Crystal & System & Functional & Remark & Result \\
\hline
pristine Ir(111) & gain peak (mostly the symmetric C-H stretch of CH3 bonded to C) in the infrared difference spectrum (after less before, reacting groups only, field normal to the surface, 20 cm-1 line width) of the step ZnEt2 → ZnEt* + Et*, cell covering 1.0 square nanometres & r2SCAN+rVV10 & not checked against measurements; noisy force constants; the product may have lower forms & infrared intensity gained (per cell, as that of one line of the same height) 2.8 km/mol \\
dissociation of adsorbed HCOOH into adsorbed COOH and H on PF3-precovered Mo(110) (3.6 PF3 per nm²) & 1.12 nm² of surface per periodic cell & harmonic transition-state theory on RPBE//rev-vdW-DF2 & any barrier to entering the layer is left out & log10 of the reaction probability per collision from the gas (300 °C, if the layer doesn't block it) -0.2 \\
SiO2(101) (α-cristobalite, 4.9 single silanols/nm²) & band of the torsion of OH bonded to Hf (one mode per cell) at the reacting site after the step O-Hf(NEtMe)(OH)2* + H2O → O-Hf(OH)3* + HNEtMe (earlier: Hf(NEtMe)4 binds at O-H and loses NEtMe as HNEtMe, then H2O replaces the grafted group's NEtMe with OH, releasing HNEtMe (twice)), cell covering 1.6 square nanometres & r2SCAN+rVV10 & such values missed their lab check in r2SCAN+rVV10; the product may have lower forms; less sure, as it couples to atoms that were held & harmonic wavenumber 453 cm-1; harmonic wavenumber with D in place of H 347 cm-1 \\
bare C54-phase TiSi2(001) & surface Ti atom (bonded to H and 8 Si, and to C of the adsorbate; level with the adsorbate-free surface's top heavy atom) beside intact adsorbed Ta(NtBu)(NEt2)3, coverage = 0.64/nm2 & r2SCAN on r2SCAN+rVV10 geometries & the thin slab distorts; the surface is metastable, as it has a lower form; partly dissociated, with a bond stretched by over 18%; at best metastable, as a reacted form is lower; a bond of the surface opens & Bader charge of Ti (ground state) 1.24 e; Bader charge of Ti (with the core hole, counting its charge) 0.84 e \\
amorphous HfSiO4 & reaction Si-O + NH3 → Si-NH2 + H-O of one molecule with one Si-O bond, at one 1.59 Å bond picked for a low product, with the attacked Si bonded to 4 O, and the leaving O to 1 Si and 1 Hf at an angle of 103° to the bond, at the transition state & r2SCAN+rVV10 & a learned potential made the glass; the highest of 2 saddles & Bader charge of the attacked Si 3.22 e; Bader charge of the leaving O -1.40 e; Bader charge of the molecule's N -1.55 e; Bader charge of the transferred H 0.60 e \\
nitrided SiO2 film on the Si(001) substrate & Si atom (bonded to 1 O at 1.67 Å, 1 N at 1.71 Å and 2 Si at 2.34 Å; bonded to the added N; 1.2 Å into the Si from the interface) at a regular Si-Si bond with added NH (charge 0; 0.8 Å into the Si from the interface) in a stack & PBEsol ΔSCF on HSE06 geometries & atoms' shifts narrowly missed their lab check; one small model of the interface; the frozen core made Si's shifts 12% too large in test molecules & core-level Si 2p binding-energy shift (relative to the mean line inside the Si without the defect) 1.25 eV; initial-state part of the Si 2p shift (relative to the mean line inside the Si without the defect) 0.68 eV; final-state (screening) part of the Si 2p shift (relative to the mean line inside the Si without the defect) 0.57 eV \\
hydroxylated α-Al2O3(0001) surface with 15.3 bridging OH groups per nm² & O atom (in a molecule with no bond to the surface; bonded to C; accepting 2 H bonds from O) of intact adsorbed butanal, coverage = 0.73/nm2 & PBEsol ΔSCF on r2SCAN+rVV10 geometries & less sure, as electrons probably drifted into a level that the hole pulls down & core-level O 1s binding energy (from the vacuum level of the adsorbate-free surface, calibrated to one measured line) 536.70 eV; core-level O 1s binding-energy shift (relative to the substrate's own line) 2.36 eV \\
dissociation of adsorbed SiH2I2 into SiHI2* and H* on Si-terminated CoSi2(111) bearing 3.4 acetylacetonate per nm² & 1.49 nm² cell, acac: acetylacetonate & RPBE//rev-vdW-DF2 & the surface itself rearranges; the layer rearranges into a lower form than its reference; the layer has a lower arrangement that the search missed; counts from the reactant's rearranged layer; the top may be too high, as its layer is in a higher form than the reactant's; the reactant is unbound in this method, so this means little & activation barrier from the adsorbed reactant 2.22 eV \\
an O vacancy near the interface of amorphous SiO2 on β-Ga2O3(010) & 4.3 Å into the amorphous SiO2 from interface 1, at a site bonded to 2 Si, Fermi level at the VBM of β-Ga2O3, against O2 molecules & r²SCAN & one site in one model; not checked against measurements & formation energy (charge +1) 4.68 eV; formation energy (charge 0) 5.22 eV \\
co-substituted antipolar Pbca-Hf0.5Zr0.5O2 with Gd at a cation fraction of 12.5% and F at an anion fraction of 6.25% & fully relaxed Hf14Zr14Gd4O60F4 supercell, one special quasi-random structure & r2SCAN+rVV10 & - & effective coordination number of O 3.4; mean bond length of O 2.149 Å; effective coordination number of F 2.9; mean bond length of F 2.246 Å \\
CH3C(CH2)OH on Al/Cu-terminated η2-CuAl(001) (axis setting b < c < a) & - & rev-vdW-DF2 & this method missed its lab check on binding energies & harmonic free energy of adsorption at 10 Pa (200 °C) -0.35 eV; harmonic free energy of adsorption at 10 Pa (300 °C) -0.06 eV; harmonic free energy of adsorption at 10 Pa (400 °C) 0.22 eV \\
2H-WSe2:Si (P63/mmc, [Si] = 6.7×10²⁰ cm⁻³, 2.08% of Se sites) & layered bulk, periodic dopants (q = 0), undoped r2SCAN+rVV10 cell, w/o SOC & HSE06 on r2SCAN+rVV10 geometries & not checked against measurements; one dopant per cell can't show mixed charge states & number of free carriers per dopant in the host's bands 0.00 \\